ligand redistribution NbHCl₄(g) + SiH₄(g) → NbH₂Cl₃(g) + SiH₃Cl(g) / transition-state theory with Eckart tunneling on ωB97M-V//ωB97X-D3(BJ) (remark: not checked against measurements) / decadic logarithm of the fraction of reactive collisions in the infinite-pressure limit at 100 °C: -15.8 / decadic logarithm of the fraction of reactive collisions in the infinite-pressure limit at 200 °C: -13.4 / decadic logarithm of the fraction of reactive collisions in the infinite-pressure limit at 300 °C: -11.8 / decadic logarithm of the fraction of reactive collisions in the infinite-pressure limit at 400 °C: -10.7
gas-phase abstraction Rh(MeCp)(chd) + Cl → Rh(cyclo[C(CH2)CHCHCHCH])(chd) + HCl, chd: 1,3-cyclohexadiene / transition-state theory with Eckart tunneling on ωB97M-V//ωB97X-D3(BJ) (remark: not checked against measurements; in ωB97M-V at 300 °C it's limited by collisions, so only an upper bound; a lower saddle may exist; overstated, as the saddle lies below the reactants; the pair may be trapped as a complex) / decadic logarithm of the fraction of reactive collisions in the infinite-pressure limit at 100 °C: 0.0 / decadic logarithm of the fraction of reactive collisions in the infinite-pressure limit at 200 °C: 0.0 / decadic logarithm of the fraction of reactive collisions in the infinite-pressure limit at 300 °C: -0.2 / decadic logarithm of the fraction of reactive collisions in the infinite-pressure limit at 400 °C: -0.5
abstraction reaction SiCl(CH₃)₃ + NH₂ → SiCl(CH₂)(CH₃)₂ + NH₃ in the gas phase / transition-state theory with Eckart tunneling on ωB97M-V//ωB97X-D3(BJ) / decadic logarithm of the fraction of reactive collisions in the infinite-pressure limit at 100 °C: -7.8 / decadic logarithm of the fraction of reactive collisions in the infinite-pressure limit at 200 °C: -7.1 / decadic logarithm of the fraction of reactive collisions in the infinite-pressure limit at 300 °C: -6.6 / decadic logarithm of the fraction of reactive collisions in the infinite-pressure limit at 400 °C: -6.2
ligand redistribution SnHCl₃(g) + SiH₄(g) → SnH₂Cl₂(g) + SiH₃Cl(g) / transition-state theory with Eckart tunneling on ωB97M-V//ωB97X-D3(BJ) (remark: not checked against measurements) / decadic logarithm of the fraction of reactive collisions in the infinite-pressure limit at 100 °C: -23.8 / decadic logarithm of the fraction of reactive collisions in the infinite-pressure limit at 200 °C: -19.5 / decadic logarithm of the fraction of reactive collisions in the infinite-pressure limit at 300 °C: -16.8 / decadic logarithm of the fraction of reactive collisions in the infinite-pressure limit at 400 °C: -14.8
ligand redistribution Si(CH₃)₄(g) + GeH₄(g) → SiH(CH₃)₃(g) + GeH₃CH₃(g) / transition-state theory with Eckart tunneling on ωB97M-V//ωB97X-D3(BJ) (remark: not checked against measurements) / decadic logarithm of the fraction of reactive collisions in the infinite-pressure limit at 100 °C: -51.3 / decadic logarithm of the fraction of reactive collisions in the infinite-pressure limit at 200 °C: -41.2 / decadic logarithm of the fraction of reactive collisions in the infinite-pressure limit at 300 °C: -34.6 / decadic logarithm of the fraction of reactive collisions in the infinite-pressure limit at 400 °C: -30.0
gas-phase conversion of SiHCl₂I to SiHClI₂ via protonolysis by HI with release of HCl / transition-state theory with Eckart tunneling on ωB97M-V//ωB97X-D3(BJ) (remark: this method missed its lab check on rates) / decadic logarithm of the fraction of reactive collisions in the infinite-pressure limit at 100 °C: -27.5 / decadic logarithm of the fraction of reactive collisions in the infinite-pressure limit at 200 °C: -22.5 / decadic logarithm of the fraction of reactive collisions in the infinite-pressure limit at 300 °C: -19.2 / decadic logarithm of the fraction of reactive collisions in the infinite-pressure limit at 400 °C: -16.9
oxidative addition Ru(CO)₃(g) + GeH₄(g) → RuH(GeH₃)(CO)₃(g) / transition-state theory with Eckart tunneling on ωB97M-V//ωB97X-D3(BJ) (remark: this method missed its lab check on rates; in ωB97M-V at 300 °C it's limited by collisions, so only an upper bound; overstated, as the saddle lies below the reactants; may be far slower at low pressure) / decadic logarithm of the fraction of reactive collisions in the infinite-pressure limit at 100 °C: 0.0 / decadic logarithm of the fraction of reactive collisions in the infinite-pressure limit at 200 °C: 0.0 / decadic logarithm of the fraction of reactive collisions in the infinite-pressure limit at 300 °C: 0.0 / decadic logarithm of the fraction of reactive collisions in the infinite-pressure limit at 400 °C: 0.0
gas-phase abstraction Ru(cymene)(chd) + OH → Ru(cyclo[CH2CHCHCHCHCH])(cymene) + H2O, chd: 1,3-cyclohexadiene, cymene: p-cymene / transition-state theory with Eckart tunneling on ωB97M-V//ωB97X-D3(BJ) (remark: not checked against measurements; overstated, as the saddle lies below the reactants) / decadic logarithm of the fraction of reactive collisions in the infinite-pressure limit at 100 °C: -2.7 / decadic logarithm of the fraction of reactive collisions in the infinite-pressure limit at 200 °C: -3.0 / decadic logarithm of the fraction of reactive collisions in the infinite-pressure limit at 300 °C: -3.1 / decadic logarithm of the fraction of reactive collisions in the infinite-pressure limit at 400 °C: -3.2